{"formula": "Zn4Al3", "sg": "P63/m", "case": "(0001) surface, 9.2 Å film", "xc": "r2SCAN", "calculated band gap [eV]": 0.00}
{"formula": "ordered AlP0.2Sb0.8", "sg": "I-4", "case": "(100) face, 19.0 Å film", "xc": "mTASK", "calculated band gap [eV]": 0.61}
{"formula": "Ru2NiCuAl4", "sg": "I4mm", "case": "(100) face, 4.0 Å film", "xc": "HSE12s", "calculated band gap [eV]": 0.00}
{"formula": "La5Ga2", "sg": "Ibam", "case": "(100) face, 7.9 Å film", "xc": "HSE12s", "calculated band gap [eV]": 0.00}
{"formula": "Zr2CuAuIn2", "sg": "P-4m2", "xc": "r2SCANh", "calculated band gap [eV]": 0.18}
{"formula": "Ti2BN", "sg": "Cmcm", "case": "(001) surface, 4.5 Å film", "xc": "PBEsol", "calculated band gap [eV]": 0.00}
{"formula": "W5Ir4Ni", "sg": "P4/mmm", "case": "(101) face, 10.8 Å film", "xc": "r2SCAN+rVV10", "calculated band gap [eV]": 0.00}
{"formula": "SrZn", "case": "(001) film, about 12 Å thick, with Hg for the outermost Zn", "xc": "optB88-vdW", "calculated band gap [eV]": 0.00}
{"formula": "Fe4Co3", "sg": "I4/mmm", "xc": "optPBE-vdW", "calculated band gap [eV]": 0.00}
{"formula": "BeGeSb2", "sg": "I-42d", "case": "(110) face, 8.2 Å film", "xc": "HSE06", "calculated band gap [eV]": 0.46}
{"formula": "triiron aluminide", "case": "(10-10) slab, about 9 Å thick ({10-10} on the underlying hexagonal axes)", "xc": "HSE06", "calculated band gap [eV]": 0.00}
{"formula": "In2GaAlTe4", "sg": "C2", "case": "(100) face, 7.0 Å film", "xc": "HISS", "calculated band gap [eV]": 1.95}